Calculated properties

r2SCAN predicts that the Ru-O pair (Ru on Cu's site and interstitial O) in Cu [Fm-3m] (108-site supercell, 4.08 Å apart, sharing 1 host neighbour, O beside 6 Cu) has a change in the relaxation volume on pairing of 0.0 Å³, a largest displacement of a host atom of 0.21 Å, a Bader charge of Ru of -0.25 e, a shortest Ru-Cu distance of 2.50 Å, a displacement of Ru off the lattice site of 0.05 Å and a Bader charge of O of -1.14 e.